DFT results

| compound | symmetry | functional | remark | ΔE$_{f}$ [eV per atom] |
|---|---|---|---|---|
| AgLaPtAu | R3m | vdW-DF-C09 | doubtful: it includes the strain energy of another functional's geometry | -0.57 |
| CuNiAgHf | Pmmm | HSE06 | doubtful: it includes the strain energy of another functional's geometry | 0.04 |
| Ca3PI3 | Pmm2 | PET-MAD-S 1.6+D3(BJ) (machine-learned potential) | - | -1.72 |
| Au$_{2}$HfSc$_{2}$ | P$\bar{3}$m1 | PET-MAD-S 1.6 (machine-learned potential) | - | -0.50 |
| SrKP | F$\bar{4}$3m | LDA | - | -0.72 |
| In$_{2}$AlTe$_{2}$S$_{2}$ | Cm | PET-OMAD-S (machine-learned potential) | - | -0.47 |
| Sb2Te5 | C2/m | MACE-MPA-0+D3(BJ) (machine-learned potential) | doubtful: it relaxed to a cell whose proportions differ from the given one's by over 8% | 0.03 |
| CsIF6 | R-3m | PBEsol | - | -2.02 |
| Nb2WAl3 | R-3m | PBEsol | - | -0.17 |
| GaSc$_{2}$Y$_{3}$N$_{6}$ | C2/m | MACE-MPA-0 (machine-learned potential) | - | -1.41 |
| MoCr$_{2}$Nb$_{2}$Ta | Cmmm | HSE06 | - | 0.42 |
| In8P7As | R3m | rVV10 | doubtful: it includes the strain energy of another functional's geometry | -0.20 |
| BiCoS | Pmn2$_{1}$ | mBEEF | - | -0.21 |
| Nb$_{2}$Cd$_{2}$S$_{7}$ | C2/m | PET-OMat-S (machine-learned potential) | - | -0.61 |
| Al$_{2}$SSe$_{2}$ | Cc | BEEF-vdW | - | -0.95 |
| BaBi2Se4 | R-3m | r2SCAN+rVV10 | - | -0.94 |
| MoV | Cmmm | HSE06 | doubtful: it includes the strain energy of another functional's geometry | -0.12 |
| YLa$_{3}$GePTe$_{2}$ | Pm | PET-OMat-S (machine-learned potential) | - | -1.46 |
| AgPd$_{3}$Hf$_{2}$ | P4mm | HSE06 | doubtful: it includes the strain energy of another functional's geometry | -0.79 |
| PbCsBr$_{3}$ | Cmcm | HSE06 | - | -1.46 |
| AgCu$_{3}$Sr$_{2}$Te$_{4}$ | C222 | r2SCAN | - | -0.73 |
| Pb$_{2}$SSe | I4$_{1}$/amd | r2SCAN | - | -0.68 |
| SnAlRe | I4mm | r2SCAN | - | -0.04 |
| In$_{2}$Bi$_{2}$SrO$_{7}$ | R32 | MACE-MPA-0 (machine-learned potential) | - | -1.65 |